## Al2TaVN4 in Pmmn
DFT-r2SCAN results
r2SCAN-calculated ε_inf: 12.57

## antiperovskite PtCu3N, (111) facet
DFT-r2SCAN results
surface energy: 1.58 J m⁻²

## Cu2HfI6 in P-1
r²SCAN+rVV10 results
bulk modulus B0: 14 GPa

## Al5Si18C20PN4 in Pm
DFT-r2SCAN results
net magnetization: 0.00 Bohr magnetons per atom

## CdIn4P4S in R3m, (01-120) surface
r²SCAN+rVV10 results
EA (semi-local DFT): 4.25 eV
VBM depth below vacuum (semi-local functional): 5.31 eV

## SrNiO3 in Pnma
DFT-HSE06 results
theoretical energy gap: 3.21 eV

## Zn6InAl8Sb9Te6 in C2
r²SCAN+rVV10 results
V/N: 29.1 Å3/atom

## Au2Ge3Si2 in Pmma
DFT-r2SCAN results
ΔHf: 0.07 eV/atom

## CsSn7Se8S6 in R-3
r²SCAN+rVV10 results
elongation of the equilibrium crystal habit: 1
flatness of the equilibrium crystal shape: 3.25
fraction of the Wulff shape covered by the predominant {hkl} family: 57 %
mean surface energy of the equilibrium morphology: 0.21 J m⁻²

## CaCdO2 in R-3m, (10-14) facet
DFT-r2SCAN results
ionisation energy: 4.64 eV

## Na4BaSrO4 in P-3m1, (0001) surface
DFT-r2SCAN results
VBM depth below vacuum (semi-local functional): 2.88 eV
EA (semi-local DFT): -0.54 eV

## SrCaTi2O6 in Pmn21
DFT-HSE06 results
theoretical smallest direct gap: 3.87 eV
density: 4.61 g/cm^3